First-principles data

## ScMnAl (Imma), neutral Mn antisite on the Al site (Mn_Al), 36-atom cell, chemical potentials of the pure elements
r2SCAN results
remark: doubtful: the cells may be in different spin or electronic states, so their differences needn't come from the stated change
E_form: -4.1 eV

## Cd3HgZn2Te6 (Pm), P-for-Te substitution (P_Te) (next to 1 Cd and 3 Zn), 1/12 substitution
LDA results
computed maximum bandgap in the neighbourhood of the Fermi energy: 0.323 eV
computed HOMO-LUMO gap: 0.000 eV

## Zr2Al3 (Fdd2)
LDA results
density of states N(E) averaged over approximately EF ± 0.4 eV: 0.595 states/eV per atom

## MgAg2Cu (I4/mmm)
PET-MAD-S 1.6 (machine-learned potential) results
GH: 32.82 GPa
Young's modulus E in the Hill approximation: 87.00 GPa
single-crystal elastic constant C11: 104.1 GPa
single-crystal elastic constant C12: 76.11 GPa
single-crystal elastic constant C13: 71.72 GPa
single-crystal elastic constant C33: 100.5 GPa

## HfTaNi6 (P-6m2), Pd-for-Ni substitution (Pd_Ni) (site 1 of 2), 1/18 substitution
SOGGA results
density of states N(E) averaged over approximately EF ± 0.4 eV: 0.448 states/eV per atom

## Ti3VC2N2 (Cm), (010) surface, 4.5 Å film
HISS results
remark: doubtful: it includes the strain energy of another functional's geometry
specific surface energy: 3.5 J m-2

## CaZn2GaAl (I-4m2), (100) surface plane, thickness t = 8.1 Å
r2SCAN results
specific surface energy: 1.1 J m-2

## GeSiN2O (Pc), Se-for-O substitution (Se_O) (next to 1 Ge and 1 Si), 1/8 substitution
vdW-DF-cx results
remark: doubtful: it includes the strain energy of another functional's geometry
substitution energy: 4.7 eV

## D019 Ti3In (P63/mmc), Zr substituting for In, 25% Zr
PBEsol results
density of states N(E) averaged over approximately EF ± 0.4 eV: 1.240 states/eV per atom

## Fe14AlSi (P4/mmm), Ni substituting for Fe (site 3 of 5), 1 in 28
PBEsol results
density of states N(E) averaged over approximately EF ± 0.4 eV: 1.044 states/eV per atom
spin polarization near the Fermi level: 2.96 %
total spin moment per cell: 54.35 Bohr magnetons
largest single-site spin moment (m_max): 2.362 Bohr magnetons

## gamma-Y2Si2O7, Ge-for-Si substitution (Ge_Si), 1/8 substitution
HSE06 results
computed maximum bandgap in the neighbourhood of the Fermi energy: 6.639 eV
computed HOMO-LUMO gap: 6.639 eV

## Mg4Se2I3Br (Cm)
PET-OMAD-S+D3(BJ) (machine-learned potential) results
ΔEf: -1.4 eV atom⁻¹

## In2AlN3 (P3m1), neutral In vacancy (site 2 of 4), 36-atom cell
r2SCAN results
total spin moment per cell: 2.999 Bohr magnetons

## HfCo2Ga (P63/mmc)
BEEF-vdW results
remark: doubtful: the cells may be in different spin or electronic states, so their differences needn't come from the stated change
density of states N(E) averaged over approximately EF ± 0.4 eV: 1.183 states/eV per atom

## MgZrSb2 (P-3m1)
HSE06 results
density of states N(E) averaged over approximately EF ± 0.4 eV: 0.254 states/eV per atom

## Hf3Zr2Mn (Cmmm), (100) surface plane, thickness t = 4.9 Å
rev-vdW-DF2 results
work function: 3.9 eV

## Mn3Cu4Ge2 (P-62m), (10-10) surface plane, thickness t = 6.0 Å
PBEsol results
density of states N(E) averaged over approximately EF ± 0.2 eV: 0.538 states/eV per atom
spin polarization near the Fermi level: -15.49 %
largest single-site spin moment (m_max): 3.429 Bohr magnetons

## CsRbAg2SSe (Pm)
HSE06 results
remark: doubtful: two programs disagree under PBEsol
direction-averaged hole mass mh (harmonic mean): 1.420 mₑ

## NbIrCo (P63/mmc), (10-10) surface, 10.9 Å film
MS-PBEl results
remark: doubtful: it includes the strain energy of another functional's geometry
specific surface energy: 2.6 J m-2

## Sc5CuSe6S2 (R3m)
HSE06 results
direction-averaged hole mass mh (harmonic mean): 0.681 mₑ
E_mix (ref. Sc5CuS8 and Sc5CuSe8, both F-43m): 3.998 meV per atom

## TiPtAl5 (P4/mmm), neutral vacant Al site (Va_Al) (12-fold site), periodic cell with 28 atoms
TM results
density of states N(E) averaged over approximately EF ± 0.4 eV: 0.431 states/eV per atom

## ZrTaC (C2/m), (110) surface plane, thickness t = 9.1 Å
PBEsol results
density of states N(E) averaged over approximately EF ± 0.2 eV: 0.741 states/eV per atom

## SrBe2N2 (I4/mcm)
SevenNet-0 (machine-learned potential) results
ΔEf: -1.1 eV atom⁻¹

## IrCo8 (I4/mmm), (001) surface plane, thickness t = 5.3 Å
r2SCAN results
net magnetic moment μ: 1.8 μB per atom